DFT results

* C6H4N2Se (P2_1/c), at 1.5 GPa: r2SCAN+D3(BJ) minimum optical phonon frequency ω_min at the Γ point (imaginary modes negative) 36.78 cm-1
* ScMnGe (P4/nmm): GGA-PBEsol minimum optical phonon frequency ω_min at the Γ point (imaginary modes negative) 126.5 cm-1
* C6H3Cl2NO2 (P21/m): rVV10 minimum optical phonon frequency ω_min at the Γ point (imaginary modes negative) 15.61 cm-1
* C7H10N2O2 (P-1), at 4 GPa: rVV10 (remark: doubtful: the cell isn't fully relaxed) minimum optical phonon frequency ω_min at the Γ point (imaginary modes negative) 92.05 cm-1
* HgMg2Te3 (Imm2): PET-OMAD-S (machine-learned potential) minimum optical phonon frequency ω_min at the Γ point (imaginary modes negative) 19.74 cm-1
* Ca2OF2 (P-3m1): r²SCAN minimum optical phonon frequency ω_min at the Γ point (imaginary modes negative) 159.1 cm-1, orientationally averaged electronic relative permittivity ε_r,∞ 2.715, n_avg (long-wavelength limit, mean over directions) 1.648, double refraction (n_e − n_o) -0.060
* germanium (C2/m): GGA-PBEsol minimum optical phonon frequency ω_min at the Γ point (imaginary modes negative) 42.06 cm-1
* AuPd2NiSn2 (P3m1): PET-OMat-S (machine-learned potential) minimum optical phonon frequency ω_min at the Γ point (imaginary modes negative) 47.39 cm-1
* lithium bismuthate (R3c): GGA-PBEsol minimum optical phonon frequency ω_min at the Γ point (imaginary modes negative) 153.1 cm-1
* Cd4HgS4Te (Imm2): GGA-PBEsol minimum optical phonon frequency ω_min at the Γ point (imaginary modes negative) 28.30 cm-1
* ZrFe2Ge (Fm-3m): vdW-DF minimum optical phonon frequency ω_min at the Γ point (imaginary modes negative) 190.1 cm-1
* C2H8IN (C2/m), at 4.5 GPa: optB88-vdW minimum optical phonon frequency ω_min at the Γ point (imaginary modes negative) 40.17 cm-1